Calculated properties

According to PBEsol, a neutral Zn$_{\mathrm{Rh}}$ center (6-fold site) in SrRh$_{2}$Zn$_{2}$ (I4/mmm) (30 atoms per supercell, pure elements as reference) has an energy of formation of 0.0 eV.
At the r2SCAN level, a neutral Pd vacancy in LaPd3S4 (Pm-3n) (32-atom cell, from the pure elements) shows an energy of formation of 0.8 eV.
According to PET-OMat-S (machine-learned potential), a neutral Ru$_{\mathrm{Fe}}$ center in Ta$_{2}$RuFe$_{3}$ (P6$_{3}$/mmc) (36 atoms per supercell, pure elements as reference) has an energy of formation of 0.1 eV.
According to PET-OMat-S (machine-learned potential), a neutral H$_{\mathrm{i}}$ center in MgPt$_{6}$Pd (Fm$\bar{3}$m) (32 atoms per supercell, pure elements as reference) has an energy of formation of 0.4 eV.
At the HSE06 level, a neutral Ca vacancy in Ca2Cu3Ga (P63/mmc) (36-atom cell, from the pure elements) (remark: doubtful: it includes the strain energy of another functional's geometry) shows an energy of formation of 0.9 eV.
According to AM05, a neutral Pt$_{\mathrm{i}}$ center in Sr$_{2}$RhPt$_{3}$Si$_{4}$ (P$\bar{4}$m2) (30 atoms per supercell, pure elements as reference) (remark: doubtful: it includes the strain energy of another functional's geometry) has an energy of formation of 1.7 eV.
According to PET-OMat-S (machine-learned potential), a neutral Li$_{\mathrm{i}}$ center in trigonal GdH$_{3}$ (supercell of 24 atoms, under gadolinium-rich conditions) has an energy of formation of 0.0 eV.
At the HSE06 level, a neutral Zn$_{\mathrm{Ag}}$ center (site 1 of 5) in Ag$_{12}$Zn$_{3}$Ga (P4/mmm) (32 atoms per supercell, pure elements as reference) (remark: doubtful: it includes the strain energy of another functional's geometry) shows an energy of formation of 0.0 eV.
According to r2SCAN, a neutral Vac$_{\mathrm{C}}$ center in cubic TaC (supercell of 32 atoms, under carbon-rich conditions) (remark: doubtful) has an energy of formation of 0.8 eV.
According to PBEsol, a neutral Vac$_{\mathrm{Sb}}$ center (next to 2 B) in InB$_{4}$Sb$_{5}$ (Cm) (30 atoms per supercell, pure elements as reference) has an energy of formation of 0.6 eV.
According to PET-OMat-S (machine-learned potential), a neutral Re-on-Ta antisite (site 2 of 2) in Ta3ReSe8 (Imm2) (24-atom cell, from the pure elements) (remark: doubtful: it includes the strain energy of another functional's geometry) has an energy of formation of 0.9 eV.
According to vdW-DF-C09, a neutral Au$_{\mathrm{Sc}}$ center (14-fold site) in MgSc$_{3}$Au$_{2}$ (P4/mmm) (54 atoms per supercell, pure elements as reference) (remark: doubtful: it includes the strain energy of another functional's geometry) has an energy of formation of 0.3 eV.
According to SevenNet-l3i5 (machine-learned potential), a neutral Sr$_{\mathrm{i}}$ center in Sr$_{2}$IrNi (R3m) (28 atoms per supercell, pure elements as reference) has an energy of formation of 1.4 eV.
According to PBEsol, a neutral Sc vacancy in ScCoPdZn (F-43m) (32-atom cell, from the pure elements) has an energy of formation of 3.1 eV.
According to PBEsol, a neutral Ti$_{\mathrm{Ta}}$ center (site 1 of 3) in Ta$_{3}$TiV$_{2}$C$_{6}$ (P3m1) (48 atoms per supercell, pure elements as reference) has an energy of formation of -0.8 eV.
At the HSE06 level, a neutral Br vacancy (4-fold site) in CsSn2Br5 (Fmmm) (32-atom cell, from the pure elements) (remark: doubtful: it includes the strain energy of another functional's geometry) shows an energy of formation of 3.1 eV.